According to ADP (force field), the Nb₂Zr (0 1 0) surface in Fmmm (film thickness 14.8 Å) has an E_surf of 1.21 J m-2.

According to GGA-PBEsol, the ordered In₀.₅Sc₀.₅N (112̄0) surface in P3m1 (film thickness 5.3 Å) has a nearest-neighbor distance averaged over all atoms of 2.049 Å, a distance between the top and bottom atomic planes of the slab of 3.584 Å and a minimum nearest-neighbour distance of 2.002 Å.

At the rev-vdW-DF2 level, VSeTe in P3̄m1 shows a net spin moment of 0.29 μB/atom.

According to r2SCAN+rVV10, AlGdO₃ in R3̄c has a net spin moment of 1.40 μB/atom.